Calculated properties

Calculations on one impact of a neutral 8 eV He atom on clean (100) surface of tungsten (incidence along the surface normal, impact parameters of 1.87 Å and 1.94 Å with respect to two first-layer W atoms, surface temperature 0 K, depth counted downward from the top host atom) with r²SCAN molecular dynamics (remark: one trajectory, not a mean) yield a rise in potential energy 0.7 fs into the simulation of 0.08 eV, a rise in potential energy 4 fs into the simulation of 0.29 eV, a rise in potential energy 7.4 fs into the simulation of 0.81 eV, a rise in potential energy 11 fs into the simulation of 1.92 eV, a rise in potential energy 15.1 fs into the simulation of 3.83 eV and a rise in potential energy 21.1 fs into the simulation of 7.55 eV.
With r²SCAN molecular dynamics, we obtain for the recoil ejection of Hf from the surface of fluorinated monoclinic HfO2(001), with 7.6 bridging F per nm² (kick along the outward normal to the Hf atom, which has 4 Hf-O and 2 Hf-F bonds to the surface and lies 1.13 Å below the highest atom, 1.06 nm² cell at 0 K, one trajectory after a recoil of 17.35 eV) (remark: may be off, as the trajectory didn't conserve energy well) a rise in potential energy 138.08 fs into the simulation of 10.77 eV, a rise in potential energy 181.38 fs into the simulation of 10.83 eV, a rise in potential energy 225.27 fs into the simulation of 11.80 eV, a rise in potential energy 278.78 fs into the simulation of 11.98 eV, a rise in potential energy 330.17 fs into the simulation of 13.34 eV and a rise in potential energy 371.67 fs into the simulation of 13.08 eV.
With r²SCAN molecular dynamics, we obtain for the recoil ejection of O from the surface of alpha-cristobalite SiO2 (101) (fluorine coverage: 4.9 atoms/nm²) (kick 25° from the outward normal at a random open azimuth to the O atom, which has 2 O-Si bonds to the surface and lies 1.42 Å below the highest atom, 1.63 nm² cell at 0 K, one trajectory after a recoil of 14.03 eV) a rise in potential energy 57.24 fs into the simulation of 11.52 eV.
Calculations on one impact of a neutral 25 eV F atom on clean (110) surface of molybdenum (incident perpendicular to a 0 K slab, targeted 0.1 Å from the uppermost Mo atom, undeflected path passing 0.10 Å from a top Mo atom and 1.47 Å from one 2.1 Å below the top, depths positive below and negative above the uppermost host atom) with r²SCAN molecular dynamics (remark: one trajectory, not a mean) yield a rise in potential energy 65 fs into the simulation of 8.05 eV and a rise in potential energy 275.5 fs into the simulation of 5.91 eV.
Calculations on the recoil ejection of Cl from the surface of Si(100)-(2×1), with one OH and one H on each dimer, and every OH on the same side of the row, then modified (OH replaced by Cl: 3.4 per nm²) (kick along the outward normal to the Cl atom, which has 1 Cl-Si bond to the surface and is outermost, 1.18 nm² cell at 0 K, one trajectory after a recoil of 5.035 eV) with r²SCAN molecular dynamics yield a rise in potential energy 10.18 fs into the simulation of 0.92 eV, a rise in potential energy 22.53 fs into the simulation of 2.10 eV, a rise in potential energy 37.93 fs into the simulation of 3.12 eV, a rise in potential energy 55.53 fs into the simulation of 3.82 eV, a rise in potential energy 79.73 fs into the simulation of 4.13 eV and a rise in potential energy 108.33 fs into the simulation of 4.20 eV.
Calculations on one impact of a neutral 6.8 eV Xe atom on clean (111) surface of platinum (target at 0 K, bombarded at 30° to the normal, line of incidence 1.38 and 1.12 Å from two Pt atoms in the top surface plane, depth zero at the highest host atom, negative on the vacuum side) with r²SCAN molecular dynamics (remark: one trajectory, not a mean) yield a rise in potential energy 370.7 fs into the simulation of 1.16 eV.
With r²SCAN molecular dynamics, we obtain for one impact of a neutral 5 eV Ar atom on (0001) graphite surface (target at 0 K, bombarded at 60° to the normal, line of incidence 1.42 and 1.17 Å from two C atoms in the top surface plane, depth zero at the highest host atom, negative on the vacuum side) (remark: the total energy wasn't well conserved; one trajectory, not a mean) a rise in potential energy 1.3 fs into the simulation of -0.03 eV, a rise in potential energy 15.6 fs into the simulation of 0.01 eV, a rise in potential energy 28.6 fs into the simulation of 0.19 eV, a rise in potential energy 41.6 fs into the simulation of 0.51 eV, a rise in potential energy 57.2 fs into the simulation of 0.90 eV and a rise in potential energy 65 fs into the simulation of 1.02 eV.
Calculations on the recoil ejection of H from the surface of β-Si3N4(0001) with 6.0 F and 6.0 NH per nm² (one trajectory with 5.455 eV imparted along the outward normal to H lying 0.45 Å below the uppermost atom and held to the surface by 1 H-N bond, 1.50 nm² surface cell at 0 K) with r²SCAN molecular dynamics yield a rise in potential energy 1.8 fs into the simulation of 2.14 eV, a rise in potential energy 4.46 fs into the simulation of 4.26 eV, a rise in potential energy 10.15 fs into the simulation of 5.02 eV, a rise in potential energy 16.85 fs into the simulation of 5.06 eV, a rise in potential energy 24.91 fs into the simulation of 5.06 eV and a rise in potential energy 33.11 fs into the simulation of 5.06 eV.
With r²SCAN molecular dynamics, we obtain for one impact of a neutral 25 eV Ar atom on clean (111) surface of copper (incidence along the surface normal, impact parameters of 0.71 Å and 1.90 Å with respect to two first-layer Cu atoms, surface temperature 0 K, depth counted downward from the top host atom) (remark: one trajectory, not a mean) a rise in potential energy 1.2 fs into the simulation of -0.03 eV, a rise in potential energy 7.1 fs into the simulation of -0.02 eV, a rise in potential energy 13 fs into the simulation of 0.19 eV, a rise in potential energy 19 fs into the simulation of 1.36 eV, a rise in potential energy 25.4 fs into the simulation of 8.92 eV and a rise in potential energy 28.6 fs into the simulation of 13.87 eV.
With r²SCAN molecular dynamics, we obtain for the recoil ejection of GeH2 from the surface of (100) face of Si0.5Ge0.5, 2×1 reconstructed and covered with one hydrogen per dimer atom, after gaining 0.8 HF units per square nanometer (kick along the outward normal to the group GeH2 as a whole, which has 1 Ge-Si and 1 Ge-Ge bonds to the surface and whose Ge lies 1.38 Å below the highest atom, 1.22 nm² cell at 0 K, one trajectory after a recoil of 5.391 eV) a rise in potential energy 14.8 fs into the simulation of 0.80 eV, a rise in potential energy 29.8 fs into the simulation of 2.02 eV, a rise in potential energy 50.8 fs into the simulation of 3.31 eV, a rise in potential energy 85.3 fs into the simulation of 4.13 eV, a rise in potential energy 154.3 fs into the simulation of 4.51 eV and a rise in potential energy 289.3 fs into the simulation of 4.57 eV.
Calculations on the recoil ejection of Cl from the surface of surface obtained by adding 4.8 Cl atoms per nm² to bare Al(111) (outward normal impulse on an outermost chlorine atom bound to 1 surface aluminum atom, recoil energy 6.594 eV, one trajectory in a 0.83 nm² simulation cell at 0 K) with r²SCAN molecular dynamics yield a rise in potential energy 9.07 fs into the simulation of 1.11 eV, a rise in potential energy 19.7 fs into the simulation of 2.49 eV, a rise in potential energy 32.45 fs into the simulation of 3.59 eV, a rise in potential energy 45.23 fs into the simulation of 4.25 eV, a rise in potential energy 63.21 fs into the simulation of 4.74 eV and a rise in potential energy 80.18 fs into the simulation of 4.95 eV.